DFT-HSE06 gives MgHgZn4Te6 (space group #8) a calculated widest gap near the Fermi level of 1.648 eV and a calculated gap between filled and empty levels of 1.648 eV.
vdW-DF2 gives K2CdGeO4(100) (space group #82) (slab thickness = 11.8 Å) an electron affinity of 4.04 eV.